According to r2SCAN+rVV10, a nanosheet of PtTe (space group R-3m) (1-layer slab) has a mean nearest-neighbour (NN) spacing of 2.599 Å, a thickness excluding van der Waals radii of 4.027 Å and a unit cell dimension a of 3.934 Å.

According to DFT-r2SCAN, a w-boron nitride(10-10) slab (4.4 Å thin film) has a mean nearest-neighbour (NN) spacing of 1.417 Å, a slab thickness between the outermost nuclei of 3.441 Å and a smallest interatomic separation of 1.417 Å.

At the DFT-PBE level, an YSc2N3(010) slab (space group Immm) (7.0 Å thin film) shows a mean nearest-neighbour (NN) spacing of 2.262 Å, a slab thickness between the outermost nuclei of 4.662 Å and a smallest interatomic separation of 2.228 Å.

At the DFT-PBE level, a HfNbAlC(10-10) slab (space group P-3m1) (8.3 Å thin film) shows a mean nearest-neighbour (NN) spacing of 2.335 Å, a slab thickness between the outermost nuclei of 7.026 Å and a smallest interatomic separation of 2.141 Å.

At the DFT-r2SCAN level, an iron diarsenide(100) slab (space group Pnnm) (5.2 Å thin film) shows a mean nearest-neighbour (NN) spacing of 2.348 Å, a slab thickness between the outermost nuclei of 3.068 Å and a smallest interatomic separation of 2.348 Å.

According to DFT-PBE, a ScZn2(001) slab (space group I41/amd) (5.9 Å thin film) has a mean nearest-neighbour (NN) spacing of 2.740 Å, a slab thickness between the outermost nuclei of 3.876 Å and a smallest interatomic separation of 2.674 Å.

At the DFT-PBEsol level, the (001) surface of Ga (space group Cmce) (13.4 Å film) shows a mean nearest-neighbour (NN) spacing of 2.493 Å, a slab thickness between the outermost nuclei of 11.11 Å and a smallest interatomic separation of 2.482 Å.

At the DFT-PBEsol level, a Fe4Ni(010) slab (space group Fmmm) (3.9 Å thin film) shows a mean nearest-neighbour (NN) spacing of 2.377 Å, a slab thickness between the outermost nuclei of 1.927 Å and a smallest interatomic separation of 2.330 Å.